Computed values

atomic Si adsorbed on Si-terminated MnP-type RhSi(011) (axes b < a < c) precovered with 13.9 F per nm², 1.58 nm² cell / RPBE//rev-vdW-DF2 (remark: the same calculation in rev-vdW-DF2 missed its lab check on clean surfaces; the surface itself rearranges; the layer rearranges into a lower form than its reference; the layer has a lower arrangement that the search missed; the search may have missed a lower arrangement of the layer; may include a further rebuilding of the surface; the layer is metastable) / formation energy referenced to gas-phase SiH4 and H2: 0.01 eV / adsorption energy relative to that on the clean surface (positive = destabilized): 0.37 eV
OH-terminated amorphous HfO2 (6.7 OH nm⁻²), Cl atom (in CH3Cl2Si; bonded to Si; one of 2 alike) of reacted SiMeCl3 (split into CH3Cl2Si (on O) and Cl (on Hf)), θ = 0.84 nm⁻² / r2SCAN+rVV10 (remark: one small patch, and a learned potential made the glass; other products may be lower) / bond length d(Cl-Si): 2.07 Å / height along the surface normal, measured from the adsorbate-free slab's topmost heavy atom: 1.6 Å
the reaction CH3CC* → CH2CC* + H* on Al/Cu-terminated η2-CuAl(001) (axes b < c < a) / rev-vdW-DF2 / C-H separation at the saddle point for the dissociating bond: 1.68 Å / TS imaginary mode frequency with a frozen slab (absolute value): 1022 cm-1 / net adsorbate charge at the transition state from Bader analysis: -2.45 e / ZPVE correction to the forward barrier height: -0.15 eV
amorphous indium zinc oxide with an atomic In:Zn ratio of 2:1, In atom (neighbours O at 2.12, 2.12, 2.16, 2.17, 2.18 and 2.26 Å; nearest metal In at 3.10 Å), quenched structure 4, no defects / HSE06 ΔSCF on r2SCAN geometries (remark: not checked against measurements; a learned potential made the glass) / core-electron binding energy shift ΔCEBE of In 3d from the In mean in the defect-free film: -0.32 eV
reaction SiH4* + F* → SiH3* + HF* on Si/Ti-terminated C54-TiSi2(131) (axes a < b < c) / harmonic transition-state theory on optB88-vdW//rev-vdW-DF2 (remark: the same calculation in rev-vdW-DF2 missed its lab check on barriers; a lower path, on which other bonds change too, may exist) / log10(kf/s⁻¹) at 200 °C, per site at unit coverages: -8.0 / log10(kf/s⁻¹) at 300 °C, per site at unit coverages: -4.3 / log10(kf/s⁻¹) at 400 °C, per site at unit coverages: -1.8 / log10 of the backward rate constant in site⁻¹ s⁻¹ at 300 °C and unit coverages: 4.4
Cu in Fm-3m, No. 225, brittle cleavage along a (111) sheet of Bi solutes occupying Cu lattice sites, 6.03 Bi atoms/nm² (1 per 3 primitive surface cells), charge-neutral supercell, cleaved between atomic layers 2.06 Å apart / r2SCAN+rVV10 on r2SCAN geometries (remark: the same calculation in r2SCAN missed its lab check; the guests by themselves already part the crystal) / E_seg per Bi atom (bulk → relaxed cleavage surface, negative values weaken cohesion): -2.37 eV / relative change in relaxed cleavage energy compared with the pristine crystal: -61.5 %
amorphous In-Ga oxide (In:Ga = 2:1), O atom (neighbours Ga at 1.85 Å (which has 4 O), In at 2.08 Å (4 O), In at 2.16 Å (6 O)), defect-free, quenched sample 6, 1 eV broadening, energy scale calibrated to ZnO's measured peak / r2SCAN with a full core hole (remark: not checked against measurements; a learned potential made the glass) / O K-edge absorption cross section at the 1st of 3 peaks: 0.98 Mb / absolute height of the 2nd of 3 peaks in the oxygen K-edge absorption spectrum: 0.95 Mb / oxygen K-edge X-ray absorption cross section at peak 3 of 3: 0.86 Mb
low quartz (SiO2), (Al_Si + Zr_Si) complex, net spin moment: 1 μB for charge 0, 0 μB for charge -1 / DFT-HSE06 (remark: the pair isn't bound at some charges; such values missed their lab check) / E(q = 0, Req of q = -1) − E(q = 0, Req of q = 0): 1.04 eV / SHR in charge state 0, from the geometry of charge state -1: 29 / effective phonon energy ħΩ in charge state 0, along the 0/-1 configuration coordinate: 27 meV / E(q = -1, Req of q = 0) − E(q = -1, Req of q = -1): 1.55 eV / SHR in charge state -1, from the geometry of charge state 0: 41 / effective phonon energy ħΩ in charge state -1, along the 0/-1 configuration coordinate: 32 meV
the aqueous oxidation of the Si-H bond of SiH(SiH3)2-H (a cluster model of silicon) by H2O2, no further explicit waters, etchant at 1 mol/L, one-step oxidation / ωB97M-V/C-PCM//B3LYP-D4 (remark: this method missed its lab check) / reactant-complex free energy at 25 °C, referenced to the free reactants: 29.6 kJ/mol / relative free energy of the TS (Si-H and O-O cleavage with Si-O and H-O formation, separated reactants = 0, 25 °C): 176.6 kJ/mol / Gibbs energy ΔG of the post-reactive complex relative to the reactants at infinite separation (25 °C): -391.9 kJ/mol
amorphous indium gallium oxide with an atomic In:Ga ratio of 1:5, O atom (bonded to 2 In and 1 Ga at 1.79 to 2.17 Å), quenched structure 8, no defects / DFT-r2SCAN (remark: such values missed their lab check; a learned potential made the glass) / C_Q(¹⁷O): 5.44 MHz / asymmetry ηQ of the quadrupole coupling tensor: 0.49
hydrogen interstitial defect in a-Sn-Zn-O, Sn/Zn = 2/1, q = -1, hydroxyl, r(O–Zn) = 1.98 Å, r(O–Sn) = 2.05 Å, r(H···O) = 1.5 Å for the next-nearest O / DFT-r2SCAN (remark: a learned potential made the glass; this method's wavenumbers just missed their lab check) / harmonic O–H stretch wavenumber: 2590 cm-1 / O–H bond length: 1.022 Å / q_Bader(H): 0.63 e
intermediate IM2 in the Si-Ge bond-breaking reaction of NH2O⁻(aq) with the SiGe model cluster SiH(GeH3)(OH)-GeH3, 3 further explicit waters, etchant at 1 mol/L, associative path; at this point: with the bond broken and a new group on the center / B3LYP-D4/C-PCM / r(Si–Ge_leaving): 4.282 Å
clean wurtzite ZnO(10-10), ordered monolayer of the phosphonic acid C12H24F3O3P (R-PO(OH)2 → RPO3H* + H*, R = 12,12,12-trifluorododecyl, H* on a surface anion), Γ = 3.98 molecules nm⁻², 2/cell / rev-vdW-DF2 (remark: this kind of calculation missed its lab check; such tilts were far too large; protons moved, so the layer isn't quite the equation's product) / avg. tail tilt vs. surface normal: 43 °
rocksalt Al0.75Sc0.25N co-doped with 2.08% Si on the cation sublattice and 2.08% C on the anion sublattice, fully relaxed Al35Sc12SiCN47 supercell, one special quasi-random structure / HSE06 on r2SCAN+rVV10 geometries (remark: this method missed its lab check) / computed band gap (counting any defect levels): 2.86 eV
non-crystalline Ga2O3, Ga atom (bonded to 5 O; 2.65 Å from the defect) at an O vacancy with one H 2.4 Å away (charge -1; as H on metal; the missing O was bonded to 4 Ga; the metals nearest to the vacant site are Ga at 1.2 Å, Ga at 1.5 Å, Ga at 3.2 Å, Ga at 3.4 Å and Ga at 3.4 Å) / DFT-r2SCAN (remark: not checked against measurements; a learned potential made the glass; metals trap two of the electrons; without the cell's charged background, about 0.2 eV higher per unit of positive charge; with the core hole its sign may differ) / initial-state Ga 1s core-level binding energy shift relative to the Ga average in the defect-free film: -0.03 eV / Ga 1s BE shift (initial state only, same atom, defective minus pristine): -0.09 eV
hexagonal La2O3 in P-3m1, No. 164, vanadium on the lanthanum site, net spin moment: 1 μB for charge +1, 2 μB for charge 0 / HISS / ΔQ in the one-dimensional configuration coordinate diagram (+1/0): 2.49 amu^½ Å / peak atomic displacement for the +1/0 charge-state pair: 0.15 Å